| crystal | symmetry | system | method | ΔE vs. R3m order [meV per atom] |
|---|---|---|---|---|
| Ag₃NbSeTe₃ | R3m | Cm chemical order, 50% hetero-pairs | DFT (PBEsol) | 0.002 |